Calculated properties

With DFT-r2SCAN, we obtain for Mg6WMoO12 (No. 148) a net spin moment of 0.00 μB per atom.
Calculations on ZnNiF6 (No. 148) with DFT-r2SCAN yield a net spin moment of 0.00 μB per atom.
With DFT-PBE, we obtain for copper thiophosphate (No. 31) a net spin moment of 0.00 μB per atom.
With DFT-r2SCAN, we obtain for K3Ag3BiSb (No. 160) a net spin moment of 0.00 μB per atom.
With DFT-r2SCAN, we obtain for Tl3Fe3O3(AsO4)2 (C2) a net spin moment of 0.00 μB per atom.
Calculations on GaTeBr (No. 164) with r²SCAN+rVV10 yield a net spin moment of 0.00 μB per atom.
With DFT-r2SCAN, we obtain for Nb2Co2GaSb (P-4m2) a net spin moment of 0.00 μB per atom.
Calculations on Hf5Pb (No. 189) with DFT-r2SCAN yield a net spin moment of 0.00 μB per atom.
Calculations on CsScF4 (No. 123) with r²SCAN+rVV10 yield a net spin moment of 0.00 μB per atom.
Calculations on Co3RhS8 (No. 148) with DFT-r2SCAN yield a net spin moment of 0.33 μB per atom.
With DFT-r2SCAN, we obtain for K6OSeI2 (Fm-3m) a net spin moment of 0.00 μB per atom.
With DFT-PBE, we obtain for pyrochlore sodium antimonate a net spin moment of 0.00 μB per atom.
With DFT-r2SCAN, we obtain for WMnGa4 (No. 181) a net spin moment of 0.51 μB per atom.
With r²SCAN+rVV10, we obtain for Mn5Ni4Be2Sb (P4/mmm) (remark: the magnetic order is undecided) a net spin moment of 0.00 μB per atom.
Calculations on KPt2ScO6 (No. 63) with DFT-r2SCAN yield a net spin moment of 0.00 μB per atom.
Calculations on Sr2Cu3O5 (No. 71) with DFT-r2SCAN yield a net spin moment of 0.00 μB per atom.
With DFT-r2SCAN, we obtain for CuMn2InTe4 (No. 121) a net spin moment of 0.00 μB per atom.
Calculations on gold(I) bromide (No. 67) with r²SCAN+D4 yield a net spin moment of 0.00 μB per atom.
With r²SCAN+rVV10, we obtain for GeAsTe (P-3m1) a net spin moment of 0.00 μB per atom.
With optB86b-vdW, we obtain for ErI3 (R-3) (remark: 4f moments left out) a net spin moment of 0.00 μB per atom.
Calculations on FePO4·H2O (No. 15) with r²SCAN+U yield a net spin moment of 0.00 μB per atom.
With DFT-PBE, we obtain for Eu2BrCl3 (Pmn21) a net spin moment of 2.33 μB per atom.
With DFT-PBE, we obtain for Eu2HfZrO6 (No. 87) a net spin moment of 1.40 μB per atom.
With DFT-r2SCAN, we obtain for (H3O)CoBr3 (R3c) a net spin moment of 0.00 μB per atom.
Calculations on YAgS2 (P212121) with DFT-r2SCAN yield a net spin moment of 0.00 μB per atom.
Calculations on ZrW2O6 (P42/mnm) with DFT-r2SCAN yield a net spin moment of 0.00 μB per atom.
Calculations on CaH(NH2) (No. 62) with DFT-r2SCAN yield a net spin moment of 0.00 μB per atom.
With r²SCAN+rVV10, we obtain for UTiSi (No. 129) (remark: the magnetic order is undecided) a net spin moment of 0.90 μB per atom.
Calculations on ZnVO3 (Pnma) with DFT-r2SCAN yield a net spin moment of 0.20 μB per atom.
With DFT-r2SCAN, we obtain for LaRh4As12 (No. 204) a net spin moment of 0.00 μB per atom.
Calculations on HfTiF6 (No. 148) with r²SCAN+rVV10 yield a net spin moment of 0.25 μB per atom.
Calculations on thorium tritelluride (No. 11) with rev-vdW-DF2 yield a net spin moment of 0.00 μB per atom.